First-principles data

Within binary-encounter-Bethe (BEB) theory on G0W0 levels//ωB97X-D3(BJ), gaseous Rh(acac)(CO) (name: (acetylacetonato)(carbonyl)rhodium) (remark: not checked against measurements) is found to have a total EI cross section (50 eV) of 24.3 Å², a total EI cross section (70 eV) of 26.1 Å², a total EI cross section (100 eV) of 25.8 Å², a total EI cross section (200 eV) of 21.2 Å², a total EI cross section (500 eV) of 12.8 Å² and a total EI cross section (1000 eV) of 7.84 Å².
HI dissociation (HI* → H* + I*) on Ni/Si-terminated NiSi(111) carrying 6.0 preadsorbed I per square nanometre (1.16 nm² cell) was studied in optB88-vdW//rev-vdW-DF2 (remark: the same calculation in rev-vdW-DF2 missed its lab check on clean surfaces' barriers), where its transition-state energy relative to the gas-phase reactant equals 0.47 eV.
Within r2SCAN+rVV10, the band of the Hf-N stretch of NH bonded to three Hf (mixed with the antisymmetric Hf-O stretch of O bonded to three Hf; skeletal bend at Hf bonded to N and five O; the lower in wavenumber of 2 such; one mode per cell) at the reacting site after the step N-H* + HfCl4 → N-HfCl3* + HCl on aminated monoclinic HfO$_{2}$(001) with 3.8 bridging NH$_{2}$ and 3.8 bridging OH per square nanometre (1.1 nm² cell) (remark: such values missed their lab check in r2SCAN+rVV10; the product may have lower forms; less sure, as it couples to atoms that were held) is found to have a wave number (harmonic) of 564 cm-1.
An O atom (bonded to 1 In and 3 Zn; 3.05 Å from the defect) at an O vacancy (charge 0; the missing O was bonded to 3 In and 1 Zn; nearest metals In at 2.2 Å, In at 2.3 Å, Zn at 2.4 Å, Zn at 3.2 Å and Zn at 3.2 Å) in In-Ga-Zn oxide (amorphous, 2:1:3 metal atomic ratio) was studied in HSE06 on r2SCAN geometries (remark: such values missed their lab check; a learned potential made the glass; it may ionize in a larger cell; includes a lasting rearrangement of the glass; the sign means little, as η is near 1), where its oxygen-17 quadrupolar coupling C_Q equals 1.29 MHz.
Within PBEsol, single-layer SnS-type PbGeTe$_{2}$ with upper Ge/Te and lower Pb/Te atoms (in a form that is relaxed from a start with the two planes slid opposite ways, and the metals close together between the chalcogens, on the polar form's lattice) (remark: not checked against measurements) is found to have a ΔE vs. the polar structure of 217.64 meV per 4-atom cell.
Within LDA, Sc-substituted Pbca HfO$_{2}$ (antipolar orthorhombic), Sc/(all cations) = 12.5%, compensating O vacancy site fraction = 3.12% (clamped to the polar phase's (111) plane at -2% biaxial strain, in its own lowest orientation, one quasi-random Hf28Sc4O62 cell) (remark: not checked against measurements) is found to have an energy difference from the polar Pca2_1 film, E − E$_{film}$(Pca2_1) of -12.1 meV per formula unit.
Nb on Zr's site in monoclinic ZrO2 (P21/c) (charge 0, spin 1/2, about C1 symmetry, nucleus: O with 2 Zr at 2.07 to 2.08 Å and 1 Nb at 2.08 Å, 2.08 Å from the atom with the most spin) was studied in r2SCAN on HSE06 geometries (remark: in a test radical the isotropic part was over 25% off the all-electron value), where its isotropic part of the ¹⁷O hyperfine tensor equals 0.65 MHz and its ¹⁷O anisotropic hfi parameter (A∥ − a)/2 equals -1.76 MHz.
Within optB88-vdW on rev-vdW-DF2 geometries, an ordered monolayer of the alcohol C12H26O (R-OH → RO* + ½ H2, R = dodecyl) on bare Rh(111) (4.6 molecules per nm², 2 per cell) (remark: this kind of calculation missed its lab check; such changes were mostly too negative; noisy by about 0.05 eV) is found to have a ΔΦ of -1.80 eV.
Within PBEsol ΔSCF on r2SCAN geometries, a nearest-neighbor Be$_\text{Ga}$–C$_\text{O}$ pair in β-Ga$_{2}$O$_{3}$ (No. 12) (charge +3, on the Ga site with 6 O at 1.94 to 2.07 Å and the O site with 4 Ga at 1.87 to 2.07 Å, atom: O with 1 C at 1.30 Å and 1 Ga at 1.95 Å, 1.3 Å from the defect) (remark: such values missed their lab check) is found to have a ΔE$_{B}$(O 1s) relative to the same site in the perfect lattice of 2.79 eV and an O 1s binding energy minus its site-averaged value in the defect-free lattice of 2.57 eV.
Within RPBE, a single Sn adatom on W(100) (remark: the same calculation in r2SCAN+rVV10 missed its lab check on barriers) is found to have an adatom migration barrier for hopping in the most favourable direction of 1.022 eV, an E$_{a}$ for hopping along the second-fastest diffusion direction of 1.289 eV and an exchange diffusion barrier with a surface atom of 1.579 eV.
One impact of a neutral 15 eV Ar atom on unterminated amorphous InGaZnO$_{4}$ (incident along the normal, aimed at a point 0.1 Å from the highest In atom, on a line that passes 1.69 Å from O at the top and 0.10 Å from In 1.2 Å below the top, slab at 0 K, depths below the host's highest atom, negative above it) was studied in r2SCAN molecular dynamics (remark: one trajectory, not a mean; a learned potential made the glass), where its distance between the projectile and the closest atom at time 1.3 fs equals 3.39 Å, its distance between the projectile and the closest atom at time 8.9 fs equals 2.85 Å, its distance between the projectile and the closest atom at time 16.6 fs equals 2.38 Å, its distance between the projectile and the closest atom at time 24.6 fs equals 2.09 Å, its distance between the projectile and the closest atom at time 34.4 fs equals 1.73 Å and its distance between the projectile and the closest atom at time 38.1 fs equals 1.81 Å.
the SiH$_{3}$CH$_{3}$/CoSi(100) adsorption system (Co/Si-terminated, 4.3 PF$_{3}$/nm² preadsorbed) (1.17 nm² cell) was studied in rev-vdW-DF2, where its nearest surface Co distance from adsorbate Si equals 2.51 Å, its nearest surface Co distance from adsorbate H equals 1.55 Å, its d(C–H) in the adsorbate equals 1.10 Å, its d(C–Si) in the adsorbate equals 1.88 Å and its r$_{max}$(Si–H), adsorbate-internal bonds equals 1.67 Å.
Within HSE06 ΔSCF on r2SCAN+rVV10 geometries, a surface Ti atom (bonded to 5 O, and to N of the adsorbate; 0.7 Å below the adsorbate-free surface's top heavy atom) beside intact adsorbed HNMe2 on clean anatase TiO$_{2}$(101) (coverage 0.86 per nm²) (remark: its calibration, in a metal, may not carry over; less sure for a transition metal in a compound) is found to have a BE(Ti 2p3/2) relative to E$_{vac}$ of the surface prior to adsorption (single-line experimental calibration) of 463.59 eV.
Within HSE06 (partly with r2SCAN force constants) + T-matrix and Boltzmann transport, H on Se's site in zinc-blende ZnSe (F-43m) (charge +1, H relaxed off the site, no free-carrier scattering, 1e20 defects/cm³) (remark: the same calculation in r2SCAN missed its lab check on dopants that give free carriers; the defect's scattering is probably a little low) is found to have a relative decrease in lattice thermal conductivity κ$_{L}$ at room temperature of 46 % and a 1/κ$_{defective}$ − 1/κ$_{pristine}$ at room temperature of 49 m K/kW.
An O atom (bonded to 2 In and 1 Zn at 1.92 to 2.22 Å) in In-Ga-Zn oxide (amorphous, 3:1:1 metal atomic ratio) (defect-free, quenched sample 5) was studied in LAK on r2SCAN geometries (remark: such values missed their lab check; a learned potential made the glass), where its oxygen-17 quadrupolar coupling C_Q equals 5.01 MHz.
The Nb$_\text{Si}$ defect in zincblende GeSi was studied in DD-RSH-CAM (remark: a charge may not be stable; unreliable, as a larger cell changes the relaxation energy greatly), where its Franck–Condon shift for electron capture at charge 0 equals 0.17 eV and its average phonon energy ⟨ħω⟩ for electron trapping at a defect of charge 0 equals 23 meV.